tetragonal SrMg₂Rh₂ [No. 127], (100) facet, 11.6 Å slab by DFT (PBEsol) -> E_vac − E_F 3.9 eV
tetragonal Pt₈In [No. 139], (001) facet, 7.9 Å slab by hybrid DFT (HSE06) -> E_vac − E_F 5.4 eV